Computed values

crystal & case & method & remark & N(film)–Mo(electrode) contacts per unit interface area [per nm²] & shortest N(film)–Mo(electrode) distance [Å] & average N(film)–Mo(electrode) contact distance [Å] & Al(film)–Mo(electrode) contacts per unit interface area [per nm²] & shortest Al(film)–Mo(electrode) distance [Å] & average Al(film)–Mo(electrode) contact distance [Å] \\
\hline
(0001)-oriented wurtzite Al0.67Sc0.33N between shorted (110)-oriented molybdenum electrodes & 8 cation planes thick, ordered alloy with zigzag chains of the rarer cation, bcc Mo strained to fit the film, abrupt single-domain model, at the interface that the polarization points away from & r2SCAN+rVV10 & not checked against measurements & 19.3 & 2.07 & 2.33 & 13.3 & 2.66 & 2.92 \\